First-principles data

compound	case	method	remark	result
free-standing GaSe monolayer with Sb at the Ga site	-	HSE06 hybrid DFT	such sites, shapes and spins missed their lab check	overall spin moment when the charge is 0 0.0 μB; d_min(Sb–Se) in charge state 0 2.60 Å; Bader net charge on antimony in charge state 0 0.59 e; overall spin moment when the charge is -1 1 μB; d_min(Sb–Ga) in charge state -1 2.59 Å; Bader net charge on antimony in charge state -1 0.32 e
non-bridging O with a dangling bond, bonded to one Si, near the SiO2/Si(111) interface of model 2	0.7 Å from interface 2 on the amorphous SiO2 side	HSE06 hybrid DFT	one site in one model	total spin moment in charge state 0 1 μB; length of the shortest bond formed by the O atom, with Si, charge state 0 1.558 Å; IAO charge of the O atom, charge state 0 -0.82 e; maximum Hirshfeld spin moment on a single atom (O), charge state 0 0.28 μB
a Si vacancy near the interface of HfO2 on Si(001)	0.3 Å into the Si from interface 1, the upper (001) face of Si against HfO2, at a site bonded to 2 O + 2 Si	HSE06 hybrid DFT	one site in one model	total spin moment in charge state -2 0.00 μB; shortest interatomic distance across the vacant site, O-Si, for charge state q = -2 1.68 Å
free-standing graphene with a single C vacancy	in a periodic sheet of 71 atoms	RPBE-D3(0) on r2SCAN+rVV10 geometries	-	total m_spin 1.96 μB
V_O + 2 H near the a-HfO2/a-InGaZn4O7 interface	1.0 Å from interface 1 on the amorphous HfO2 side	HSE06 hybrid DFT	one site in one model	total spin moment in charge state +2 0.00 μB
free-standing InSe monolayer with Zn at the In site	-	HSE06 hybrid DFT	such sites, shapes and spins missed their lab check	overall spin moment when the charge is +1 0.0 μB; d_min(Zn–Se) in charge state +1 2.39 Å; Bader net charge on zinc in charge state +1 0.80 e; overall spin moment when the charge is 0 1 μB; d_min(Zn–Se) in charge state 0 2.44 Å; Bader net charge on zinc in charge state 0 0.68 e
C_ad on free-standing ML 2H-WSe2	-	HSE06 hybrid DFT	the same atoms are lower as another defect; such sites, shapes and spins missed their lab check	overall spin moment when the charge is +2 0.0 μB; d_min(C–Se) in charge state +2 1.95 Å; h_C above the outer atomic plane (q = +2) 0.21 Å; Bader net charge on carbon in charge state +2 -0.89 e; overall spin moment when the charge is +1 1 μB; d_min(C–Se) in charge state +1 1.92 Å
vacancy of Sb in free-standing monolayer antimonene (buckled honeycomb)	-	HSE06 hybrid DFT	such sites, shapes and spins missed their lab check	overall spin moment when the charge is +1 0.0 μB; overall spin moment when the charge is 0 1 μB
Sb adsorbed on free-standing monolayer 1T-ZrSe2	-	HSE06 hybrid DFT	such sites, shapes and spins missed their lab check	overall spin moment when the charge is -1 0.0 μB; d_min(Sb–Se) in charge state -1 2.57 Å; h_Sb above the outer atomic plane (q = -1) 1.13 Å; Bader net charge on antimony in charge state -1 0.06 e
Ru substitutional at the Mo site of freestanding single-layer 2H-MoTe2	-	HSE06 hybrid DFT	such sites, shapes and spins missed their lab check	overall spin moment when the charge is +2 0.0 μB; d_min(Ru–Te) in charge state +2 2.66 Å; Bader net charge on ruthenium in charge state +2 -0.22 e; overall spin moment when the charge is +1 1 μB; d_min(Ru–Te) in charge state +1 2.59 Å; Bader net charge on ruthenium in charge state +1 -0.19 e
V_O defect in the interface region of a-Al2O3 on a-InGaZnO4	interface 2, depth 6.6 Å into a-InGaZnO4, CN(Ga) = 2, CN(In) = 1, CN(Zn) = 1	HSE06 hybrid DFT	one site in one model	total spin moment in charge state +1 1 μB; shortest interatomic distance across the vacant site, Zn-In, for charge state q = +1 3.16 Å; maximum Hirshfeld spin moment on a single atom (In), charge state +1 0.24 μB
O vacancy near an interface of the HfO2/SiO2/Si(001) stack	2.7 Å into the amorphous SiO2 from interface 2, the first interface of SiO2 with HfO2, at a site bonded to 2 Si	HSE06 hybrid DFT	one site in one model	total spin moment in charge state +2 0.00 μB; minimum Si–Si distance across the vacancy (q = +2) 4.65 Å
N on Te's site in free-standing monolayer GaTe	-	HSE06 hybrid DFT	such sites, shapes and spins missed their lab check	overall spin moment when the charge is +1 0.0 μB; d_min(N–Ga) in charge state +1 1.91 Å; Bader net charge on nitrogen in charge state +1 -1.46 e; overall spin moment when the charge is 0 1 μB; d_min(N–Ga) in charge state 0 1.93 Å; Bader net charge on nitrogen in charge state 0 -1.42 e
interstitial H near the interface of orthorhombic Hf0.5Zr0.5O2(100) on amorphous SiO2	0.9 Å into the amorphous SiO2 from interface 1, bonded to 1 O at charge +1, bonded to 1 Si at charge -1	HSE06 hybrid DFT	one site in one model	total spin moment in charge state +1 0.00 μB; length of the shortest bond formed by the H atom, with O, charge state +1 0.965 Å; IAO charge of the H atom, charge state +1 0.42 e
an O vacancy near the interface of Si4O5N2 on Si(001)	0.4 Å into the amorphous Si4O5N2 from interface 2, at a site bonded to 2 Si	HSE06 hybrid DFT	one site in one model	total spin moment in charge state 0 0.00 μB; minimum Si–Si distance across the vacancy (q = 0) 2.56 Å
Si dangling bond backed by two Si and one Ge near the interface of the HfO2/SiO2 stack on Si0.75Ge0.25(001) strained to Si	distance into Si0.75Ge0.25 from interface 1: 0.5 Å (upper (001) face of Si0.75Ge0.25, SiO2 overlayer)	HSE06 hybrid DFT	one site in one model	total spin moment in charge state -1 0.00 μB; distance from the Si atom to its nearest bonded neighbour, Si, charge state -1 2.394 Å; IAO charge of the Si atom, charge state -1 -0.27 e
an O vacancy with added H near the interface of nitrided SiO2 on the polar faces of 4H-SiC	0.9 Å into the amorphous SiO2 from interface 1, the Si face, (0001), of 4H-SiC against nitrided SiO2	HSE06 hybrid DFT	one site in one model	total spin moment in charge state 0 1 μB; length of the shortest bond formed by the H atom, with Si, charge state 0 1.461 Å; IAO charge of the H atom, charge state 0 -0.18 e; maximum Hirshfeld spin moment on a single atom (Si), charge state 0 0.58 μB
V_O + 2 F near the a-SiO2/a-InGaZnO4 interface	0.8 Å from interface 1 on the amorphous InGaZnO4 side	HSE06 hybrid DFT	one site in one model	total spin moment in charge state 0 0.00 μB
Si DB with Si_2O backbonding near the Al2O3/Si(001) interface	0.6 Å deep in Si, interface 1, top Al2O3/Si(001) interface	HSE06 hybrid DFT	one site in one model	total spin moment in charge state 0 1 μB; length of the shortest bond formed by the Si atom, with O, charge state 0 1.661 Å; IAO charge of the Si atom, charge state 0 0.54 e; maximum Hirshfeld spin moment on a single atom (Si), charge state 0 0.53 μB
V_O + 2 F near the a-Al2O3/a-InGaZn4O7 interface	0.1 Å from interface 1 on the amorphous Al2O3 side	HSE06 hybrid DFT	one site in one model	total spin moment in charge state 0 0.00 μB
V_O defect in the interface region of a-HfO2 on a-InGaZnO4	interface 1, depth 0.0 Å into a-HfO2, CN(Hf) = 2, CN(In) = 1, CN(Zn) = 1	HSE06 hybrid DFT	one site in one model	total spin moment in charge state +1 1 μB; shortest interatomic distance across the vacant site, Zn-Hf, for charge state q = +1 3.15 Å; maximum Hirshfeld spin moment on a single atom (In), charge state +1 0.44 μB
substitutional defect Ti_S in an unsupported 1T-SnS2 sheet one monolayer thick	-	HSE06 hybrid DFT	the same atoms are lower as another defect; such sites, shapes and spins missed their lab check	overall spin moment when the charge is +2 0.0 μB; d_min(Ti–S) in charge state +2 2.26 Å; Bader net charge on titanium in charge state +2 1.65 e; overall spin moment when the charge is +1 1 μB; d_min(Ti–S) in charge state +1 2.38 Å; Bader net charge on titanium in charge state +1 1.54 e
Cl on S's site with added H near the interface of amorphous HfO2 on monolayer MoS2	1.3 Å into the monolayer MoS2 from interface 1	HSE06+D3(BJ)	one site in one model	total spin moment in charge state +2 0.00 μB
V_O defect in the interface region of a-HfO2 on a-In2O3	z = 4.2 Å into a-HfO2 (z = 0 at interface 2), bonding neighbors: 3 Hf	HSE06 hybrid DFT	one site in one model	total spin moment in charge state +2 0.00 μB; minimum Hf–Hf distance across the vacancy (q = +2) 4.11 Å
O vacancy near the SiO2/polar-GaN interfaces	5.8 Å inside the a-SiO2 layer, measured from interface 1 with the Ga-face (0001) of GaN, site bonded to 2 Si atoms	HSE06 hybrid DFT	one site in one model	total spin moment in charge state +1 1 μB; minimum Si–Si distance across the vacancy (q = +1) 5.06 Å; maximum Hirshfeld spin moment on a single atom (Si), charge state +1 0.68 μB
Cl-doped Janus 2H-WSSe monolayer, Cl on the Se sublattice, free-standing	-	HSE06 hybrid DFT	such sites, shapes and spins missed their lab check	overall spin moment when the charge is -1 0.0 μB; d_min(Cl–W) in charge state -1 2.57 Å; Bader net charge on chlorine in charge state -1 -0.61 e
an O vacancy with added 2 F near the interface of Al2O3 on Al0.25Ga0.75N(0001)	1.1 Å into the amorphous Al2O3 from interface 2, the N face, (000-1), of Al0.25Ga0.75N against Al2O3	HSE06 hybrid DFT	one site in one model	total spin moment in charge state 0 0.00 μB
V_O defect in the interface region of a-Al2O3 on a-InGa3Zn2O8	interface 2, depth 0.4 Å into a-Al2O3, CN(Al) = 2, CN(Ga) = 1, CN(In) = 1	HSE06 hybrid DFT	one site in one model	total spin moment in charge state +1 1 μB; shortest interatomic distance across the vacant site, Al-Ga, for charge state q = +1 3.10 Å; maximum Hirshfeld spin moment on a single atom (Al), charge state +1 0.26 μB
free-standing SnO monolayer with F at the O site	-	HSE06 hybrid DFT	such sites, shapes and spins missed their lab check	overall spin moment when the charge is -1 0.0 μB; d_min(F–Sn) in charge state -1 2.18 Å; Bader net charge on fluorine in charge state -1 -0.84 e; overall spin moment when the charge is -2 1 μB; d_min(F–Sn) in charge state -2 2.19 Å; Bader net charge on fluorine in charge state -2 -0.84 e
Ge vacancy near the interface of SiO2 on relaxed Si0.75Ge0.25(001)	7.9 Å from interface 1 on the Si0.75Ge0.25 side, at a site with 1 Ge and 3 Si nearest neighbours	HSE06 hybrid DFT	one site in one model	total spin moment in charge state 0 0.00 μB; minimum Si–Si distance across the vacancy (q = 0) 3.00 Å
Ga vacancy near the interface of Al2O3 on GaN(0001)	4.2 Å deep in GaN from interface 2, the N-polar (000-1) face of GaN in contact with Al2O3, 4-fold N coordinated	HSE06 hybrid DFT	one site in one model; a broken-symmetry spin state	total spin moment in charge state +1 0.00 μB; minimum N–N distance across the vacancy (q = +1) 3.55 Å; maximum Hirshfeld spin moment on a single atom (N), charge state +1 0.76 μB
Co substitutional at the W site of freestanding single-layer 2H-WS2	-	HSE06 hybrid DFT	such sites, shapes and spins missed their lab check	overall spin moment when the charge is -1 4 μB; d_min(Co–S) in charge state -1 2.42 Å; Bader net charge on cobalt in charge state -1 0.92 e; overall spin moment when the charge is -2 5 μB; d_min(Co–S) in charge state -2 2.41 Å; Bader net charge on cobalt in charge state -2 0.96 e